First-principles data

HSE06 run on BaSrHf₂O₆(001) (I4̄2m, #121), top layer Hf₂O₄, then BaSrO₂, from the bulk band edges finished: electron affinity = 0.86 eV
HSE06 run on Ca₄MgS₅(105) (Immm, #71), top layer Ca₄MgS₅, then Ca₄MgS₅, from the bulk band edges finished: electron affinity = 1.90 eV
r2SCAN run on BiScO₄(010) (P2/c, #13), top layer 2 O, then Sc, from the bulk band edges finished: electron affinity = 6.01 eV
HSE06 run on NaYO2 (C2/c), (110) surface, ending in Na over O, from the bulk band edges finished: electron affinity = -0.55 eV
HSE06 run on Ba₃MgTa₂O₉(101̄0) (P3̄m1, #164), top layer half a plane of BaMgO, then 2 O, from the bulk band edges finished: electron affinity = 0.77 eV
r2SCAN run on Li3PO4 (Pnma), (210) surface, ending in Li over O and Li, from the bulk band edges finished: electron affinity = -0.40 eV
r2SCAN run on gunningite (ZnSO₄·H₂O), (011) surface plane, top layer O, then 2 O, from the bulk band edges finished: electron affinity = 2.81 eV
r2SCAN run on tetragonal YOF (P4/nmm), (101) surface, ending in F over O, from the bulk band edges finished: electron affinity = -0.58 eV